Computed values

Compound	Symmetry	Case	Method	Remark	Result
ZrS2	-	2D form, -1.5% uniaxial strain along a shortest lattice vector	PET-OMAD-S+D3(BJ) (machine-learned potential)	-	lowest zone-center optical phonon frequency (negative if imaginary) 154.9 cm^-1
In2PAs	P-4m2	-	PET-MAD-S 1.6 (machine-learned potential)	-	GH 26.89 GPa; Hill-averaged Young's modulus 70.22 GPa; elastic stiffness constant C11 102.6 GPa; elastic stiffness constant C12 29.03 GPa; elastic stiffness constant C13 48.88 GPa; elastic stiffness constant C33 82.39 GPa
CoAuB2	Amm2	-	DFT-PBEsol	-	enthalpy of formation 0.27 eV atom⁻¹
Cr4GaInC2	P-6m2	-	DFT-PBEsol	-	volume 11.5 Å³/atom
HfNbCN	P21/m	-	DFT-r2SCAN	-	electronic DOS in a window of about ±0.4 eV centered on the Fermi energy 0.318 states/eV per atom; energy relative to the R3m ordering -8.625 meV per atom
La2ReO5	P4/n	-	DFT-PBEsol	-	bulk elastic modulus 132 GPa
InYAl2N4	P-42m	-	DFT-PBEsol	-	volume 13.3 Å³/atom
Sc2AlN3	C2/m	-	DFT-PBE	-	bulk elastic modulus 204 GPa
ZrSe2	P42/nmc	-	DFT-PBE	-	lowest zone-center optical phonon frequency (negative if imaginary) -48.90 cm^-1
Sc2PbHfO6	Pmn21	-	RPBE	doubtful: it includes the strain energy of another functional's geometry	enthalpy of formation -2.78 eV atom⁻¹
Pt3Ni4	Cm	spins alternating (010) planes	DFT-PBE	-	crystal density 14.95 g/cm3; average nearest-neighbour interatomic distance 2.562 Å
MgInAlO4	R3m	at 4 GPa	DFT-PBEsol	-	calculated direct band gap 2.986 eV